{"compound": "orthorhombic ordered MoGe0.5Si1.5", "space_group": "Amm2", "system": "In_{Si} center (next to 3 Ge, 5 Mo and 2 Si), 16.7% In doping", "method": "PBEsol", "density of states within about 0.4 eV of the Fermi level [states/eV per atom]": 0.268}
{"compound": "cubic magnesium silver antimonide", "space_group": "F-43m", "method": "LDA", "density of states within about 0.4 eV of the Fermi level [states/eV per atom]": 0.147}
{"compound": "orthorhombic ReSnS2Te2", "space_group": "Imm2", "method": "PBE", "density of states within about 0.4 eV of the Fermi level [states/eV per atom]": 0.401}
{"compound": "monoclinic TiNb2Mo4", "space_group": "Cm", "system": "Sn_{Nb} center (14-fold site), substitution level 1/8", "method": "PBE", "density of states within about 0.4 eV of the Fermi level [states/eV per atom]": 0.781}
{"compound": "monoclinic ordered Si0.5Sn0.5", "space_group": "Cm", "method": "LDA", "density of states within about 0.4 eV of the Fermi level [states/eV per atom]": 0.115}
{"compound": "TaSe2", "space_group": "P63/mmc", "method": "rev-vdW-DF2", "remark": "doubtful", "density of states within about 0.4 eV of the Fermi level [states/eV per atom]": 0.655}
{"compound": "geversite (platinum diantimonide)", "method": "r²SCAN", "density of states within about 0.4 eV of the Fermi level [states/eV per atom]": 0.157}
{"compound": "TiNb3Al2C2", "space_group": "P3m1", "method": "PBEsol", "density of states within about 0.4 eV of the Fermi level [states/eV per atom]": 0.360}
{"compound": "hexagonal YGa2", "space_group": "P6/mmm", "method": "LDA", "density of states within about 0.4 eV of the Fermi level [states/eV per atom]": 0.459}
{"compound": "trigonal ordered Hf0.2Ti0.8S0.6Se1.4", "space_group": "P3m1", "system": "P_{S} center (site 3 of 3), 16.7% P doping", "method": "PBE+D3(BJ)", "density of states within about 0.4 eV of the Fermi level [states/eV per atom]": 0.326}
{"compound": "Cr2Ti2HfZrN6", "space_group": "C2", "method": "r²SCAN", "density of states within about 0.4 eV of the Fermi level [states/eV per atom]": 0.330, "spin polarisation near the Fermi level [%]": -14.00, "largest spin moment on one atom [μB]": 2.808}
{"compound": "tetragonal Hf4CrN5", "space_group": "I4/m", "system": "C_{N} center (next to 2 Cr and 4 Hf), substitution level 1/15", "method": "PBEsol", "density of states within about 0.4 eV of the Fermi level [states/eV per atom]": 0.379, "spin polarisation near the Fermi level [%]": 11.32, "net spin moment of the cell [μB]": 5.51, "largest spin moment on one atom [μB]": 2.177}
{"compound": "monoclinic In2Te2S", "space_group": "Cm", "method": "LDA", "density of states within about 0.4 eV of the Fermi level [states/eV per atom]": 0.163}
{"compound": "Mn2Co3Ni3", "space_group": "P-4m2", "method": "PW91", "density of states within about 0.4 eV of the Fermi level [states/eV per atom]": 1.372, "spin polarisation near the Fermi level [%]": 13.89, "largest spin moment on one atom [μB]": 2.773}
{"compound": "cubic NaCu2", "space_group": "Fd-3m", "system": "Pb_{Na} center, substitution level 1/8", "method": "LDA", "density of states within about 0.4 eV of the Fermi level [states/eV per atom]": 0.321}
{"compound": "hexagonal Nb4InC3", "space_group": "P63/mmc", "system": "Zr_{Nb} center (6-fold site), 4.17% Zr doping", "method": "r²SCAN", "density of states within about 0.4 eV of the Fermi level [states/eV per atom]": 0.260}